DFT results

polar o-HfO2 co-doped on the cation sublattice with Sc (3.12%) and P (3.12%), stress-free, one quasi-random Hf30ScPO64 cell
functional: hybrid DFT (HSE06)
ε_r^S (static, mean): 21.5
ε_aa(0) at fixed strain, a being the long axis: 18.5
clamped static relative permittivity along b: 22.4
static dielectric tensor component ε_33 at fixed strain, with 3 along the polar axis c: 23.5